First-principles data

gaseous Co(iPr-dad)2, iPr-dad: 1,4-diisopropyl-1,4-diazabutadiene | ωB97M-V//PBE0-D3(BJ) (remark: spin-contaminated) | energy of the broken-symmetry quartet relative to the broken-symmetry doublet 26.1 kJ/mol